Calculated properties

* ZrSe5 [Cmcm]: r2SCAN+D4 total magnetic moment per atom 0.00 Bohr magnetons per atom
* Bi3GaO18Si6 [P3]: r2SCANh computed energy band gap 4.40 eV
* BiCZr3 [Cmcm]: r2SCAN meta-GGA ΔHf -0.71 eV/atom
* AgCdInSe3 [I-42d], (110) surface: r2SCAN+rVV10 valence band maximum below the vacuum level 5.87 eV
* PtSnTe [Pca2_1]: r2SCAN meta-GGA total magnetic moment per atom 0.00 Bohr magnetons per atom
* Pa15SbN16 [Im-3m]: DFT (PBEsol) volume 14.9 Å3/atom
* HfN2Zn (210) surface [Pna2_1]: r2SCAN meta-GGA (remark: perhaps lowered by a distortion) γ_surf 1.77 J/m2
* Pd3Te4 [C2/m], Cl_i center: r2SCAN meta-GGA Cl binding energy (one added atom) -1.01 eV, volume occupied by a single inserted Cl atom 31.8 Å^3, change in total magnetization of the cell upon insertion of one Cl atom 0.00 μ_B
* Cd2O4Si (210) surface [Pnma]: r2SCAN meta-GGA valence band maximum below the vacuum level 6.59 eV
* Au8Sc7CrS16 [R-3m]: r2SCANh total magnetic moment per atom 0.00 Bohr magnetons per atom
* Mo4N3 (001) surface [Imm2]: r2SCAN meta-GGA γ_surf 2.52 J/m2
* SnSO4 [P-1]: r2SCAN+rVV10 shear modulus 14 GPa, Young's modulus 37 GPa
* CdTe3Zn2 [Cc]: HSE06 hybrid DFT Nv*K* for holes (HSE06) 1.7, HSE06 hole effective mass along the lightest direction 0.47 mₑ, largest principal hole effective mass (HSE06) 0.51 mₑ, min[E_VB1(k) − E_VB2(k)] for the top two valence bands near the VBM (HSE06) 0.01 eV, assured hole complexity factor calculated with the HSE06 hybrid functional 1.7, assured m*_DOS,h (HSE06) 0.69 mₑ
* hexagonal GaMnNi (0001) surface: r2SCAN meta-GGA E_vac − EF 3.69 eV
* alpha-Bi2Mg3: r2SCAN meta-GGA total magnetic moment per atom 0.00 Bohr magnetons per atom
* B3Na [P4/mbm]: HSE06 hybrid DFT ΔHf -0.06 eV/atom
* Zr7N8 [P-1], (-212) surface: r2SCAN meta-GGA (remark: on (−212), O next to Zr, H to N and Zr) energy barrier for H2O dissociation from the molecularly adsorbed state (r²SCAN) 0.07 eV, DFT-r2SCAN transition-state energy for bond cleavage in H2O -0.833 eV
* Mg16ZrSn8Ge7P32 [I-4]: r2SCANh ΔHf -0.43 eV/atom
* CoIr4 [I4/m], (312) surface: r2SCAN meta-GGA E_vac − EF 4.78 eV
* chalcopyrite As2SnZn: HSEsol ΔHf -0.25 eV/atom [lab value: formation enthalpy -58.6 kJ/mol]
* AlHfZn [Cmmm]: r2SCAN meta-GGA ΔHf -0.33 eV/atom
* MgO16Zn15 [Cm]: B3LYP total magnetic moment per atom 0.00 Bohr magnetons per atom
* Ag2CdS3SiTe [Cm], Si_Te center: r2SCAN, against HSE06's band edges acceptor ionization energy 1.01 eV, ionisation energy of the defect's deepest level with respect to the closer band edge 0.48 eV, defect PL peak position 0.77 eV, classical barrier for nonradiative carrier capture 0.63 eV
* Cu2CdSnSe2S2 [C2]: HSE06 hybrid DFT computed energy band gap 0.95 eV
* Mg2SeTe [R3m], N_Se center: r2SCAN+rVV10, against HSE06's band edges acceptor ionization energy 0.52 eV, ionisation energy of the defect's deepest level with respect to the closer band edge 0.52 eV
* CaCu2O4 [I4_1/a]: HSE06 hybrid DFT volume 10.9 Å3/atom
* CdMgTe2 [Pmn2_1]: r2SCAN+rVV10 mass per unit volume 4.79 g/cm3, energy relative to competing phases 2 meV/atom, crystal binding energy relative to isolated atoms 2.81 eV/atom
* AuSbTe [C2/c]: r2SCAN+rVV10 ΔHf -0.12 eV/atom
* Fe3Pt2 [I4/mmm], (105) surface: r2SCAN meta-GGA γ_surf 1.85 J/m2
* IrLa2MgO6 (10-3) surface [P2_1/c]: r2SCAN meta-GGA (remark: may be polar) γ_surf 1.66 J/m2
* Sr2Rh3Sn [R-3m]: r2SCAN meta-GGA mass per unit volume 8.11 g/cm3, energy relative to competing phases -5 meV/atom, crystal binding energy relative to isolated atoms 4.36 eV/atom, total DOS at the Fermi energy 0.55 per eV per atom
* CdNb2O9Pb3 [Cm]: DD-r2SCANH with spin-orbit coupling energy by which the lowest direct gap exceeds the band gap with the DD-r2SCANH functional 0.02 eV